[DFT-r2SCAN] N_O + H near the interface of amorphous HfO₂ on amorphous In₂O₃, 5.5 Å deep in a-In₂O₃, measured from interface 1 (remark: one site in one model; a metastable level in HSE06; the glass itself may hold the carrier; the passivant doesn't stay bonded at the defect; includes a wider rearrangement of the stack; the same calculation in HSE06 missed its lab check): transition level above valence band of amorphous In2O3 (+2/+1) = 0.51 eV